DFT results

Calculations on the gas-phase silylation Ir(cod)Cp + SiH4 → Ir(SiH3)(cod) + CpH (cod: 1,5-cyclooctadiene) with PBE0-D3(BJ)//ωB97X-D3(BJ) (remark: not checked against measurements; a lower saddle may exist) yield a TS enthalpy at 298 K relative to separated reactants (singlet pathway, step 1 of 2) of 94.1 kJ mol⁻¹.
With RPBE at r2SCAN's lattice, we obtain for sulfur on the oxygen site (S_O) in monoclinic hafnia (defect charge +2, O site with CN = 3, C1 point symmetry) a S-O bond distance at the defect site of 1.741 Å.